When a neutral silicon-on-gold antisite defect (Si_{Au}) (4-fold site) in GdAu2Si2 (#129) (supercell size: 30 atoms) is calculated with TASK, the density of states within about 0.4 eV of the Fermi level is 0.225 states/eV per atom, the spin polarisation near the Fermi level is -0.98 %, the net spin moment of the cell is 42.46 μB and the largest spin moment on one atom is 6.816 μB. When KCr3O8 (#2) is calculated with SCAN+rVV10, the largest spin moment on one atom is 2.693 μB. We ran MS-B86bl on AgPt3AlGa (#26) and found that its density of states within about 0.4 eV of the Fermi level is 0.317 states/eV per atom. We ran r²SCAN+SOC on RbY2TlS4 (#187) (remark: doubtful: it includes the strain energy of another functional's geometry) and found that its formation energy is -1.95 eV/atom. We ran MS-PBEl on a vanadium-for-hafnium substitution in Ba3Hf2O7 (#139) (1/4 substitution) (remark: doubtful) and found that its net spin moment of the cell is 1 μB. We ran r²SCAN+rVV10 on CrMn5Fe2 (#139) (remark: doubtful: the cell may not be fully relaxed) and found that its density of states within about 0.4 eV of the Fermi level is 0.950 states/eV per atom. When a (100) film of CaBi2F8 (ca. 8 Å thick, in the ordered crystal's own setting, outermost F sites occupied by Br) is calculated with GGA-PBEsol, the density of states within about 0.2 eV of the Fermi level is 0.281 states/eV per atom. When In2AlBSb4 (Cm) is calculated with PET-OMAD-S (machine-learned potential), the bulk modulus is 51 GPa.